Q: What does unimolecular rate theory on ωB97M-V//PBE0-D3(BJ) give for gaseous Cu(P(CH3)3)Cp (10 Pa diluted in 100 Pa N2) (remark: this method missed its lab check on main-group rates; unsure, as CCSD(T) disagrees)?
A: The log10 of an upper bound on the total one-step unimolecular decomposition rate in s⁻¹ (100 °C) is -11.3, the log10 of an upper bound on the total one-step unimolecular decomposition rate in s⁻¹ (200 °C) is -5.2, the log10 of an upper bound on the total one-step unimolecular decomposition rate in s⁻¹ (300 °C) is -1.2, the log10 of an upper bound on the total one-step unimolecular decomposition rate in s⁻¹ (400 °C) is 1.6 and the temperature at which an upper bound on the total one-step unimolecular decomposition rate reaches 0.01 s⁻¹ is 275 °C.

Q: What does unimolecular rate theory on ωB97M(2)//PBE0-D3(BJ) give for gaseous Co(Me-amd)2 (10 Pa in 100 Pa of N2, Me-amd: N,N'-dimethylacetamidinate) (remark: the same calculation in ωB97M-V missed its lab check on main-group rates; a ground state's spin is unsure)?
A: The log10 of an upper bound on the total one-step unimolecular decomposition rate in s⁻¹ (100 °C) is -17.3, the log10 of an upper bound on the total one-step unimolecular decomposition rate in s⁻¹ (200 °C) is -9.2, the log10 of an upper bound on the total one-step unimolecular decomposition rate in s⁻¹ (300 °C) is -4.0 and the log10 of an upper bound on the total one-step unimolecular decomposition rate in s⁻¹ (400 °C) is -0.3.

Task: estimate the unimolecular rate theory on CCSD(T)//PBE0-D3(BJ) result for gaseous BH2N(C(CH3)(NCH3))(CH3) (10 Pa diluted in 100 Pa N2) (remark: the same calculation in ωB97M-V missed its lab check on main-group rates; faster routes may be missing).
Answer: log10 of an upper bound on the total one-step unimolecular decomposition rate in s⁻¹ (100 °C) -17.0, log10 of an upper bound on the total one-step unimolecular decomposition rate in s⁻¹ (200 °C) -9.5, log10 of an upper bound on the total one-step unimolecular decomposition rate in s⁻¹ (300 °C) -4.6 and log10 of an upper bound on the total one-step unimolecular decomposition rate in s⁻¹ (400 °C) -1.1